First-principles data

Formula, Case, Method, Remark, ⁷¹Ga QCC (C_Q) [MHz]
melt-quenched amorphous InGaZnO4 (quench rate 3 K/ps), "Ga atom (bonded to 4 O at 1.81 to 1.97 Å) (the lower in coupling of 2 such), melt-quench model no. 2, without defects", r2SCAN with semicore states, such values missed their lab check; a learned potential made the glass, -29.1